First-principles data

DFT (r2SCAN) predicts that Zr2AgAl in Pmmm has a formation energy of -0.24 eV per atom.

DFT (r2SCAN) predicts that alpha-Al2BaGe2 has a formation energy of -0.49 eV per atom.

DFT (r2SCAN) gives GeRhTe in P2_1/c a formation energy of -0.52 eV per atom.

DFT (r2SCAN) predicts that Ir2MnNi in I-4m2 has a formation energy of -0.19 eV per atom.

DFT (r2SCAN) predicts that Lu(CO3)(OH) in P2_12_12_1 has a formation energy of -2.29 eV per atom.

DFT (r2SCAN) predicts that CaNi4Y in F-43m has a formation energy of -0.24 eV per atom.

DFT (r2SCAN) predicts that CP2S3Sc6 in C2/m has a formation energy of -1.81 eV per atom.

DFT (r2SCAN) predicts that MnU2O2Se3 in I4/mmm has a formation energy of -2.22 eV per atom.